Computed values

ScGa2AlN4 [I-4] by r²SCAN → bulk modulus B 183 GPa
HfAg4Zn [F-43m] by PET-OMat-S (machine-learned potential) → bulk modulus B 92 GPa
VCo2 [Fd-3m] by GGA-PBEsol → bulk modulus B 262 GPa
Ca4CdSn2 [R-3m] by PET-OMat-S (machine-learned potential) → bulk modulus B 32 GPa
KGa6 [Pm-3m] by PET-OMAD-S (machine-learned potential) → bulk modulus B 37 GPa
CuSc4MnSe8 [R3m] by PET-OMat-S (machine-learned potential) → bulk modulus B 59 GPa
Ce2Co2TiGeH2 [P4mm] by SevenNet-l3i5 (machine-learned potential) → bulk modulus B 78 GPa
V2Ni2Au [P4/mbm] by SevenNet-l3i5 (machine-learned potential) → bulk modulus B 175 GPa